- Mo(CO)2(ads) on N-precovered Mo(110) with an N areal density of 10.7 × 10^14 cm⁻², surface cell area 1.12 nm²: rev-vdW-DF2 (remark: the surface itself rearranges; the layer has a lower arrangement that the search missed) net QTAIM charge on the adsorbate 0.46 e, work-function difference between the surface with and without the adsorbate -0.31 eV, wavenumber of the stiffest harmonic adsorbate mode 2004 cm-1
- SO2 on Ru(0001) with one hcp-hollow O per four surface Ru atoms in a (2×2) arrangement, intact molecule, surface coverage 0.99 nm^-2: r²SCAN+rVV10 net atoms-in-molecules (Bader) charge on the adsorbate -0.52 e, ΔΦ_ads 0.68 eV